Within LDA (VWN), Hf1 Se10 Ti4 (space group P-3m1) (external pressure of 1.5 GPa) is found to have a N(E) within ~0.4 eV of E_F of 0.316 states/eV per atom.
Hf1 O8 V3 (space group C2/m) was studied in r²SCAN, where its N(E) within ~0.4 eV of E_F equals 0.389 states/eV per atom, its spin polarization ratio near the Fermi energy equals 99.72 % and its largest atomic spin magnetic moment equals 1.116 μB.
Mo1 N4 Ti1 V2 (space group P3m1) (9% unlike-species pairs, P3m1 ordering) was studied in GGA-PBE, where its N(E) within ~0.4 eV of E_F equals 0.400 states/eV per atom.
Hf1 O8 Ti2 W1 (space group Imm2) (under uniaxial strain of -2.4% in the [010] direction) was studied in GGA-PBEsol (remark: doubtful: the average over energy may be far from the value at the Fermi level itself, and can even change the other way), where its N(E) within ~0.4 eV of E_F equals 0.468 states/eV per atom and its spin polarization ratio near the Fermi energy equals 32.75 %.
Measurements on Ba (bcc, Im-3m) find a shear modulus of 4.86 GPa (298 K, annealed), a Young's modulus of 12.8 GPa and a Poisson's ratio of 0.28. barium (space group I4/mmm) was studied in GGA-PBEsol, where its N(E) within ~0.4 eV of E_F equals 1.399 states/eV per atom, its G_H equals 6.39 GPa, its modulus of elasticity (Hill average) equals 15.63 GPa, its E − E_bcc equals -4.70 meV per atom and its Voigt-Reuss-Hill Poisson ratio ν_VRH equals 0.224.
Within GGA-PBEsol, Ag2 Al1 Co2 Ga1 O6 (space group Pmm2) (non-spin-polarized) is found to have a N(E) within ~0.4 eV of E_F of 0.512 states/eV per atom.
Mo2 N3 W1 (space group P-6m2) (under uniaxial strain of -1% in the [0001] direction) was studied in GGA-PBEsol, where its N(E) within ~0.4 eV of E_F equals 0.442 states/eV per atom, its strain energy equals 2.324 meV per atom and its uniaxial stress (+ tensile, − compressive) equals -6.987 GPa.
C1 N5 Ti6 (space group P2/m) was studied in WC, where its N(E) within ~0.4 eV of E_F equals 0.381 states/eV per atom.
Within GFN1-xTB (tight binding), C1 Ge6 Si5 (space group P3m1) is found to have a N(E) within ~0.4 eV of E_F of 0.091 states/eV per atom.
Co1 Sc1 Si1 (space group Pnma) was studied in LDA, where its N(E) within ~0.4 eV of E_F equals 0.552 states/eV per atom.
Within GGA-PBE, Ge1 Si3 Ti2 (space group Aem2) (at the lattice parameters of W2GeSi3) is found to have a N(E) within ~0.4 eV of E_F of 0.780 states/eV per atom.
Within vdW-DF2, Fe4 Sn1 W2 Zn1 (space group R-3m) (spins antiparallel between neighbouring (10-10) planes) is found to have a N(E) within ~0.4 eV of E_F of 0.613 states/eV per atom and a largest atomic spin magnetic moment of 1.207 μB.
C1 Ge1 Pb2 (space group Cm) ((100) biaxial strain, ε = -3%) was studied in r²SCAN (remark: doubtful), where its N(E) within ~0.4 eV of E_F equals 0.295 states/eV per atom.
Within r²SCAN, fcc nickel (non-spin-polarized) (remark: doubtful) is found to have a N(E) within ~0.4 eV of E_F of 2.046 states/eV per atom.
Within GGA-PBE, ScTaMn4 (space group P-6m2) (+2.4% biaxial strain in the (0001) plane, other dimensions held) is found to have a N(E) within ~0.4 eV of E_F of 1.341 states/eV per atom.
Within GGA-PBEsol, MoAl5 (space group P6322) (+2% uniaxial strain along [0001]) is found to have a N(E) within ~0.4 eV of E_F of 0.206 states/eV per atom, a strain energy of 4.773 meV per atom and a uniaxial stress (+ tensile, − compressive) of 4.957 GPa.
Ge2 Ni5 Ru3 Si2 (space group P3m1) ((0001) biaxial strain, ε = -0.8%) was studied in GGA-PBEsol, where its N(E) within ~0.4 eV of E_F equals 0.629 states/eV per atom, its strain energy equals 2.072 meV per atom and its mean in-plane stress σ_∥ (positive = tensile) equals -3.468 GPa.
Within revPBE, Co2Si (space group Fm-3m) (no spin) (remark: doubtful) is found to have a N(E) within ~0.4 eV of E_F of 1.284 states/eV per atom.
Within RPBE+D3, Ge1 Se4 Sn1 (space group P-3m1) is found to have a N(E) within ~0.4 eV of E_F of 0.248 states/eV per atom.
Within r2SCAN+rVV10, Cl1 N1 Pd2 (space group P42) is found to have a N(E) within ~0.4 eV of E_F of 0.514 states/eV per atom.
Si3 Ti2 Zr3 (space group P63/mcm) was studied in r²SCAN, where its N(E) within ~0.4 eV of E_F equals 0.539 states/eV per atom.
Mn2 Se1 Te1 (space group R3m) (non-spin-polarized) was studied in GGA-PBE (remark: doubtful), where its N(E) within ~0.4 eV of E_F equals 1.585 states/eV per atom.
C2 Mo1 Si1 Ti2 (space group P-6m2) was studied in LDA (remark: doubtful: the average over energy may be far from the value at the Fermi level itself, and can even change the other way), where its N(E) within ~0.4 eV of E_F equals 0.421 states/eV per atom.
Ag1 Cu2 Ni3 Sn2 (space group Cmmm) ((100) biaxial strain, ε = -0.8%) was studied in r²SCAN (remark: doubtful), where its N(E) within ~0.4 eV of E_F equals 0.485 states/eV per atom.